Ca4Hf3GeO12 (P-1) (partner: Al(001)) was studied in r2SCAN+rVV10, where its r2SCAN+rVV10 work of adhesion Wad with Al(001) equals 1.51 J/m² and its Wad/W_coh with Al(001) (r²SCAN+rVV10) equals 0.62. Zr2Ta2NbAl15 (P4/mmm) (partner: Al(001)) was studied in r2SCAN+rVV10, where its r2SCAN+rVV10 work of adhesion Wad with Al(001) equals 4.09 J/m². Within r2SCAN+rVV10, zirconium trihydride (ZrH3) (Pm-3n) (partner: Al(001)) is found to have a r2SCAN+rVV10 work of adhesion Wad with Al(001) of 1.63 J/m². orthorhombic calcium hafnium oxide was studied in r2SCAN+rVV10, where its r2SCAN+rVV10 work of adhesion Wad with Al(001) equals 1.34 J/m² and its Wad/W_coh with Al(001) (r²SCAN+rVV10) equals 0.55.